Simulation summary

| formula | system | functional | remark | result |
|---|---|---|---|---|
| non-crystalline Al₂O₃ with an areal fluorine density of 7.2 atoms nm⁻² | reaction Ru(dmbd)(CO)3 → Ru(dmbd)(CO)2* + CO (Ru(dmbd)(CO)3 = tricarbonyl(2,3-dimethylbutadiene)ruthenium), 1.11 nm² periodic slab model | r2SCAN+rVV10 | one patch of a glass that a learned potential made; the slab has a lower form | qB(reacting F, TS) from Bader charge analysis -0.89 e; qB(reacting Ru, TS) from Bader charge analysis 0.91 e; qB(reacting C, TS) from Bader charge analysis 1.19 e |
| amorphous HfO2 with 6.7 F per nm² | reaction Ru(tmm)(CO)3 → Ru(tmm)(CO)2* + CO (Ru(tmm)(CO)3 = tricarbonyl(trimethylenemethane)ruthenium) at a full inhibitor layer of butanethiol (bound by BuSH + F* → C4H9S* + HF; 4.2 per nm²), 1.19 nm² cell | r2SCAN+rVV10 | a surface atom is drawn up, over an unknown barrier; an unconfirmed saddle; one patch of a glass that a learned potential made; the slab has a lower form | qB(reacting F, TS) from Bader charge analysis -0.75 e; qB(reacting Ru, TS) from Bader charge analysis 0.87 e; qB(reacting C, TS) from Bader charge analysis 1.17 e |
| clean tungsten (110) surface | reaction WF6 → WF5* + F*, 1.13 nm² periodic slab model | r2SCAN+rVV10 | - | qB(reacting F, TS) from Bader charge analysis -0.72 e |